DFT results

We ran r²SCAN ΔSCF on r²SCAN+rVV10 geometries on a C atom (bonded to 3 H and C; 3.8 Å above the adsorbate-free surface's top heavy atom; one of 2 alike) of intact adsorbed SiH2(NEt2)2 on dehydrated amorphous SiO2 with strained, exposed Si sites and 1.4 free OH/nm² (0.69 nm⁻² coverage) (remark: its lab check passed, but had no case like this; one small patch, and a learned potential made the glass; the surface is metastable, as it has a lower form; at best metastable, as a reacted form is lower) and found that its C 1s core ionization energy (relative to the vacuum level of the surface with no adsorbate, calibrated using one experimental peak) is 291.27 eV.

When a C atom (in C4H13HfN2O; bonded to 3 H and N; one of 4 alike) of the adsorbed product of the step O-Hf(NMe2)3* + H2O → O-Hf(NMe2)2(OH)* + HNMe2 (earlier: Hf(NMe2)4 binds at O-H and loses NMe2 as HNMe2) on hydroxylated monoclinic ZrO2(-111), with 4.5 bridging OH per nm² (coverage 0.75 per nm²) is calculated with r²SCAN ΔSCF on r²SCAN+rVV10 geometries (remark: its lab check passed, but had no case like this; the product may have lower forms), the C 1s core ionization energy (relative to the vacuum level of the surface with no adsorbate, calibrated using one experimental peak) is 290.07 eV.

We ran PBEsol ΔSCF on r²SCAN+rVV10 geometries on a C atom (bonded to 3 H and O) of intact adsorbed MeOH on clean β-Si3N4(10-10) surface (0.76 nm⁻² coverage) (remark: its lab check passed, but had no case like this; less sure, as electrons probably drifted into a level that the hole pulls down) and found that its C 1s core ionization energy (relative to the vacuum level of the surface with no adsorbate, calibrated using one experimental peak) is 293.79 eV.

When a C atom (in C8H20N2Si; bonded to 3 C and N; C-C 1.52 to 1.53 Å, C-N 1.52 Å) of reacted SiH2(NHtBu)2 (split into C8H20N2Si (on O and Ru) and 2 × H (on Ru)) on Ru(0001), with a quarter layer of O in hcp hollows (2×2) (coverage 0.57 per nm²) is calculated with RPBE ΔSCF on r²SCAN+rVV10 geometries (remark: its lab check passed, but had no case like this; other products may be lower), the C 1s binding energy (referenced to the Fermi level, calibrated to one measured line) is 285.92 eV.